Calculated properties

YCoGeH2 (space group P63/mmc); r²SCAN (remark: the magnetic order is undecided); net moment: 0.06 μB/atom
NaGeB3 (space group Cmcm); r²SCAN; net moment: 0.00 μB/atom
CuSiO3 (space group C2/c); rev-vdW-DF2; net moment: 0.00 μB/atom
PtSnBr4Cl2 (space group P1); rev-vdW-DF2; net moment: 0.00 μB/atom
MnBe2P2 (space group P-3m1); r²SCAN+rVV10; net moment: 0.00 μB/atom
Y2Co2Al (space group Immm); r²SCAN; net moment: 0.46 μB/atom
TiGe3 (space group Cmcm); r²SCAN; net moment: 0.00 μB/atom
Sr2BeP2 (space group Cmc21); HSE06; net moment: 0.00 μB/atom
ZnFeSi2O6 (space group C2/c); r²SCAN+U; net moment: 0.00 μB/atom
LiNi2FeO4 (space group Imma); r²SCAN+U (remark: the magnetic order is undecided); net moment: 0.62 μB/atom
LiScZrO4 (space group P21); r²SCAN; net moment: 0.00 μB/atom
CaPtSiH (space group P4/nmm); r²SCAN; net moment: 0.00 μB/atom
Cu3Se2 (space group P-421m); GGA-PBE; net moment: 0.00 μB/atom
hexagonal ZnTe (space group P63mc); r²SCAN+rVV10; net moment: 0.00 μB/atom
KBa2GdO4 (space group P-421c); r²SCAN+rVV10 (remark: the magnetic order is undecided); net moment: 0.88 μB/atom
monoclinic YNiO3; r²SCAN+U; net moment: 0.20 μB/atom
MnRhAs (space group Pnma); r²SCAN; net moment: 1.26 μB/atom
CoICl (space group P3m1); r²SCAN+U+rVV10; net moment: 0.00 μB/atom
Ba2PCl (space group R-3m); GGA-PBE; net moment: 0.00 μB/atom
Mn2S3 (space group R-3c); r²SCAN; net moment: 1.60 μB/atom
Ba6PtTe8 (space group Fm-3m); r²SCAN+rVV10; net moment: 0.00 μB/atom
HgMoO4 (space group C2/c); r²SCANh; net moment: 0.00 μB/atom
Rh2InAl (space group P4/mmm); r²SCAN; net moment: 0.00 μB/atom
Na3AlP2 (space group Ibam); GGA-PBE; net moment: 0.00 μB/atom
HSi2O3Cl (space group R3); r²SCAN+rVV10; net moment: 0.00 μB/atom
Na2ThF6 (space group P-62m); r²SCAN; net moment: 0.00 μB/atom
V2FePd3 (space group Cmmm); r²SCAN; net moment: 0.00 μB/atom
Al3BO6 (space group P21); HSE06; net moment: 0.00 μB/atom
ScNiB2 (space group Pnma); r²SCAN; net moment: 0.00 μB/atom
Lu2Mn3O6 (space group P-1); r²SCAN+U; net moment: 0.00 μB/atom
BaPt (space group P63/mmc); r²SCAN; net moment: 0.00 μB/atom
MgB2N2 (space group R-3m); r²SCAN; net moment: 0.00 μB/atom